DFT results

* Si0.5Ge0.5(100)-(2×1) with one F per dimer atom, etch step (*Si)SiF3 + F(g) → *Si• + SiF4(g) (F• breaking the last Si-Si back bond; once the site has reacted with 2 F2), Si site with initial bonds d(Si–F) = 1.56, 1.59 and 1.60 Å, d(Si–Si) = 2.34 Å, A_cell = 1.22 nm²: rev-vdW-DF2//r2SCAN+rVV10 (remark: not checked against measurements; its electronic state is in doubt; one random arrangement of the alloy) reaction energy to the adsorbed products, referenced to the separated reactants, excluding desorption -4.80 eV, energy of the desorbed gaseous product relative to its adsorbed state 0.42 eV